DFT results

We ran HSE06 on the Li-N pair (Li_{Zn}–N_{O}) in IGZO (InGaZnO4) in P2/m (modeled as an ordered alloy) and found that its ε(1−/3+) − E_v is 1.27 eV, its E_c − ε(1−/3+) is 1.71 eV, its ε(2−/1−) − E_v is 2.87 eV and its E_c − ε(2−/1−) is 0.12 eV. When Mg2SeBr2 in R-3m is calculated with r²SCAN+rVV10, the exfoliation energy (E_exf) is 12.8 meV/Å^2, the exfoliation energy is 33 meV atom⁻¹, the ionisation energy of the monolayer is 6.58 eV and the electron affinity (EA) of a single layer is 2.78 eV. We ran r²SCAN with HSE06 band edges on the Sb self-interstitial (Sb_{i}) in DyLi3Sb2 in P-3m1 (remark: further charges may be stable; 4f levels left out) and found that its ε(1−/0) − E_v is 0.01 eV and its E_c − ε(1−/0) is 0.12 eV. We ran r2SCAN on the (110) surface of ScRh3 in Pm-3m (ending in half a plane of Rh over ScRh) and found that its perpendicular relaxation of the outermost rhodium atoms away from the slab's central plane is -0.20 Å. We ran r2SCAN on the S-Si pair (S_{As}–Si_{As}) in zinc blende gallium arsenide and found that its E_bind (S_{As}^1+ + Si_{As}^1- → (S_{As}-Si_{As})^0, isolated defects minus complex) is 0.29 eV. When C at the O position (C_{O}) in kappa-aluminum oxide (position 4a, x/a = 0.02, y/b = 0.82, z/c = 0.13) is calculated with DD-RSH-CAM, the ε(3+/4+) − E_v is 3.30 eV, the E_c − ε(3+/4+) is 5.78 eV, the ε(1+/3+) − E_v is 3.90 eV, the E_c − ε(1+/3+) is 5.17 eV, the ε(2−/1−) − E_v is 5.71 eV and the E_c − ε(2−/1−) is 3.36 eV. We ran r²SCAN+rVV10 on PbReO4F in C2/m and found that its ionisation energy of the monolayer is 7.54 eV, its electron affinity (EA) of a single layer is 3.05 eV, its single-layer thickness (outermost atoms, center to center) is 2.79 Å, its bulk layer spacing d is 4.46 Å and its minimum interatomic separation between neighbouring layers is 2.79 Å. We ran r2SCAN on the Mg-P pair (Mg_{C}–P_{C}) in diamond (carbon) and found that its relative energy of the most stable configuration found at 2.52 Å separation (q = -1, closest pair set to zero) is -0.98 eV, its relative energy of the most stable configuration found at 2.95 Å separation (q = -1, closest pair set to zero) is -0.39 eV and its relative energy of the most stable configuration found at 3.56 Å separation (q = -1, closest pair set to zero) is -0.02 eV.